Within r²SCAN+rVV10, copper (100) surface, bare before adsorption, with 1.0 × 10¹⁴ N atoms/cm² adsorbed (1.01 nm² supercell) (remark: this method missed its lab check on level shifts) is found to have a work function Φ of 4.69 eV and a Δφ vs. the unmodified surface of 0.10 eV. epitaxial Fe strained to the in-plane lattice of Pt(110) (2 ML) was studied in r²SCAN+rVV10 (remark: the slab's magnetism may be an artefact), where its work function Φ equals 3.93 eV, its shortest distance between the first layer and substrate Pt atoms equals 2.67 angstrom, its mean Bader charge per first-layer atom equals 0.44 e, its abs(m_s) per atom in the topmost layer, Hirshfeld partitioning equals 3.38 μ_B and its E_d − E_F of the surface layer equals -1.77 eV. TiN(111), with a full layer of O in the places of the next N, after adsorbing 9.7 F per nm² (0.93 nm² supercell) was studied in rev-vdW-DF2//r²SCAN+rVV10 (remark: a rebuilt layer, which a real surface needn't reach), where its work function Φ equals 6.64 eV and its Δφ vs. the unmodified surface equals 0.83 eV. aluminum (110) surface, bare before adsorption, with 17.8 × 10¹⁴ S atoms/cm² adsorbed (0.90 nm² supercell) was studied in r²SCAN+rVV10 (remark: a rebuilt layer, which a real surface needn't reach; this method missed its lab check on level shifts), where its work function Φ equals 4.62 eV and its Δφ vs. the unmodified surface equals 0.44 eV. A free-standing 0.54 nm thick (010) film of PtSi (space group Pnma) (3 atomic layers) was studied in PBEsol on rescaled r²SCAN geometries (remark: this method missed its lab check on elements' work functions), where its work function equals 4.89 eV. Within r2SCAN, a freestanding nanowire (growth direction [110], diameter 0.81 nm) of cubic Rh (space group Fm-3m) (10 atoms in one repeat length) (remark: this method missed its lab check on elements' work functions; magnetic here, unlike the bulk, perhaps spuriously) is found to have a work function of 4.67 eV. Within PBEsol on rescaled r²SCAN geometries, a freestanding nanowire (growth direction [001], diameter 1.72 nm) of tetragonal CuAl2 (space group I4/mcm) (78-atom Al52Cu26 repeat unit) (remark: this method missed its lab check on elements' work functions) is found to have a work function of 4.43 eV. Within r²SCAN+rVV10, an inhibitor layer of CF3COOH (bound by CF3COOH → C2O2F3* + ½ H2) on Ru (0001), bare (1.57 nm² surface unit cell, packing density 0.6 molecules/nm²) is found to have a work function Φ of 5.34 eV. Within r2SCAN, an isolated 1.98 nm thick (111) slab of orthorhombic TiSi2 (space group Fddd) (cell axes a, b, c in order of increasing length, atomic layers: 32, termination: Si on both faces, unrelaxed outermost Si–Si interlayer spacing: 0.28 Å) (remark: this method missed its lab check on elements' work functions; partly reconstructed from the ideal cut) is found to have a work function of 5.04 eV. Within r²SCAN+rVV10, Ca adatom on free-standing graphene with a divacancy (adsorption minimum, periodically repeated 70-atom sheet) is found to have an electron work function at the surface on the atom's side of 2.98 eV. Within rev-vdW-DF2, an adlayer of OH on Si-terminated IrSi(011) (axes b < a < c) (1.57 nm² cell) (remark: may be far too high, as forms that rebuild the surface were set aside) is found to have a work function at an adsorbate density of 6.4 nm⁻² of 5.03 eV and a Bader net charge per adsorbed species (mean) at 6.4/nm² of -0.77 e. an adlayer of NH on Al-terminated NiAl(100) (1.0 nm² cell) was studied in rev-vdW-DF2, where its work function at an adsorbate density of 1.0 nm⁻² equals 3.90 eV and its Bader net charge per adsorbed species (mean) at 1.0/nm² equals -1.62 e. Within rev-vdW-DF2, CH on Mo(111) (supercell area of 1.2 nm²) (remark: the surface itself rearranges; at best metastable in rev-vdW-DF2) is found to have a work function at an adsorbate density of 10.0 nm⁻² of 3.76 eV, a Bader net charge per adsorbed species (mean) at 10.0/nm² of -0.99 e, a work function at an adsorbate density of 10.8 nm⁻² of 3.88 eV, a Bader net charge per adsorbed species (mean) at 10.8/nm² of -0.95 e, a work function at an adsorbate density of 11.6 nm⁻² of 3.94 eV and a Bader net charge per adsorbed species (mean) at 11.6/nm² of -0.90 e. a layer of F adatoms on the Si-terminated (10-11) surface of hexagonal MoSi2 (supercell area of 1.07 nm²) was studied in rev-vdW-DF2 (remark: the surface itself rearranges; lies above a mixture of thinner and denser layers in rev-vdW-DF2), where its work function at an adsorbate density of 5.6 nm⁻² equals 6.11 eV and its Bader net charge per adsorbed species (mean) at 5.6/nm² equals -0.85 e. A free-standing 0.49 nm diameter [100] nanowire of NbP (space group I41md) (4 atoms per repeat, as Nb2P2) was studied in r2SCAN (remark: this method missed its lab check on elements' work functions; counted from a Fermi level inside its gap), where its work function equals 4.04 eV. an adlayer of CHC on Al-terminated RuAl(100) (1.07 nm² cell) was studied in rev-vdW-DF2 (remark: at best metastable in rev-vdW-DF2), where its work function at an adsorbate density of 11.2 nm⁻² equals 3.16 eV and its Bader net charge per adsorbed species (mean) at 11.2/nm² equals -1.15 e. Within rev-vdW-DF2, OH* on Al/Sc-terminated Al3Sc(111) (supercell area of 1.16 nm²) (remark: the surface itself rearranges; at best metastable in rev-vdW-DF2) is found to have a work function at an adsorbate density of 15.5 nm⁻² of 3.00 eV. an adlayer of acac on Si-terminated NiSi2(111) (1.54 nm² cell, acac: acetylacetonate) was studied in rev-vdW-DF2 (remark: lies above a mixture of thinner and denser layers in rev-vdW-DF2), where its work function at an adsorbate density of 3.3 nm⁻² equals 3.37 eV and its Bader net charge per adsorbed species (mean) at 3.3/nm² equals -1.23 e. A free-standing 0.43 nm thick (111) film of IrAl (space group Pm-3m) (5 atomic layers, both faces Al-terminated) was studied in RPBE on rescaled r²SCAN geometries (remark: this method missed its lab check on elements' work functions), where its work function equals 4.49 eV. Within rev-vdW-DF2, an adlayer of Cp on Si-terminated TaSi2(10-12) (1.53 nm² cell) is found to have a work function at an adsorbate density of 4.6 nm⁻² of 4.06 eV, a Bader net charge per adsorbed species (mean) at 4.6/nm² of -0.73 e, a work function at an adsorbate density of 5.2 nm⁻² of 3.97 eV, a Bader net charge per adsorbed species (mean) at 5.2/nm² of -0.63 e, a work function at an adsorbate density of 5.9 nm⁻² of 3.88 eV and a Bader net charge per adsorbed species (mean) at 5.9/nm² of -0.77 e. Within r²SCAN+rVV10, an inhibitor layer of butylphosphonic acid (bound by BuPO3H2 → PC4H10O3* + ½ H2) on Co (0001), bare (1.47 nm² surface unit cell, packing density 0.7 molecules/nm²) is found to have a work function Φ of 4.26 eV. An inhibitor layer of 3-hexyne (bound by hexyne → C6H9* + ½ H2) on Pt (111), bare (1.67 nm² surface unit cell, packing density 0.6 molecules/nm²) was studied in r²SCAN+rVV10, where its work function Φ equals 5.06 eV. Within r²SCAN+rVV10, epitaxial Fe strained to the in-plane lattice of Cu(110) (3 ML) is found to have a work function Φ of 3.90 eV, a shortest distance between the first layer and substrate Cu atoms of 2.52 angstrom, a mean Bader charge per first-layer atom of 0.19 e, an abs(m_s) per atom in the topmost layer, Hirshfeld partitioning of 3.21 μ_B and an E_d − E_F of the surface layer of -1.44 eV. epitaxial Cu strained to the in-plane lattice of Au(100) (3 ML) was studied in r²SCAN+rVV10, where its work function Φ equals 4.32 eV, its shortest distance between the first layer and substrate Au atoms equals 2.64 angstrom, its mean Bader charge per first-layer atom equals 0.20 e, its abs(m_s) per atom in the topmost layer, Hirshfeld partitioning equals 0.00 μ_B and its E_d − E_F of the surface layer equals -2.34 eV.